Computed values

Q: What does rev-vdW-DF2 give for Mo(321) with adsorbed MoCl₂ (remark: this method missed its lab check; some starts fell apart, so it may be short-lived)?
A: The formation energy, ΔE_form, using solid Mo, HCl gas and H₂ gas as references is -3.90 eV.

Task: estimate the rev-vdW-DF2 result for the CCH(O)CH₂CH₂CCHCH₂CH₂ ring adsorbed on Ru(0001) (remark: this method missed its lab check).
Answer: formation energy relative to H₂O(g), CH₄(g) and H₂(g) 6.75 eV

Task: estimate the HISS result for the chlorine-on-oxygen substitutional defect in InGaZnO₄ (amorphous) (O position, pre-defect bond distances (Å): 1.90 (Ga), 2.13 (Zn), 2.18 (In), 2.25 (In), EC − EF = 0, ref. ½Cl₂ and ½O₂) (remark: a learned potential made the glass; not checked against measurements; one site in one model; includes a lasting rearrangement of the glass).
Answer: formation energy of the defect in the +1 charge state 2.08 eV